We ran r2SCAN+rVV10 on the etch step (*Si)2SiF2 + HF(g) → (*Si)SiF3 + *SiH (HF breaking the Si-Si back bond; once the site has reacted with 1 HF) on Si(100)-(2×1), with one H on each dimer atom (1.18 nm² cell) and found that its length of the Si–F bond formed in the reaction, in the product geometry is 1.58 angstrom and its length of the Si–H bond formed in the reaction, in the product geometry is 1.49 angstrom.
When the etch step (*O)3SiF + CHF3(g) → (*O)2SiF2 + *OCHF2 (CHF3 breaking the Si-O back bond) on SiO2(101) (α-cristobalite, 4.9 F/nm²) (periodic slab with a lateral area of 1.63 nm²) is calculated with r2SCAN+rVV10, the r(Si–F) (newly formed bond, product) is 1.57 angstrom and the r(O–C) (newly formed bond, product) is 1.37 angstrom.
We ran r2SCAN+rVV10 on the etch step (*N)2SiF2 + CH3F(g) → (*N)SiF3 + *N(CH3) (CH3F breaking the Si-N back bond; once the site has reacted with 1 HF) on amorphous Si3N4 with 4.3 F and 4.3 NH per nm² (at the Si that starts bonded to F at 1.58, F at 1.58, N at 1.72 and N at 1.74 Å, whose 1.72 Å bond breaks, 1.16 nm² cell) (remark: its edge-sharing tetrahedra may be unusually reactive; one patch of a glass that a learned potential made; one site of one small amorphous model; the surface is metastable, as it has a lower form) and found that its r(Si–F) (newly formed bond, product) is 1.58 angstrom and its r(N–C) (newly formed bond, product) is 1.49 angstrom.